DFT results

formula, symmetry, theory, energy of mixing from GaAlAs2 and GaAlP2 in the Pmc21 structure [meV/atom]
Ga2Al2As3P, Pm, PBEsol, 5.539
GaAlAsP, Pmc2_1, LDA, 2.658